{"formula": "W", "sg": "Im-3m", "case": "substitutional V (W site) at the mixed-character 1/2⟨111⟩ dislocation with 71° between line and Burgers vector, dislocation with b = 1/2⟨111⟩ lying along ⟨111⟩ in the (110) slip plane, defect–image distance 8.2 Å along the line", "xc": "DFT (PBEsol)", "dNN(V) at the dislocation core [Å]": 2.42, "Loewdin partial charge of the vanadium atom at the dislocation core [e]": 0.28, "distance from the dislocation core center to the most stable site [Å]": 1.3, "excess Voronoi volume of the lowest-energy site, evaluated in the undecorated dislocation core [%]": -3.1}